According to DFT-r2SCAN, a free-standing 2D crystal of Hf2ZrTiSe8 (P2/m, no. 10) (1-layer-thick film) has an ionization energy of 5.72 eV.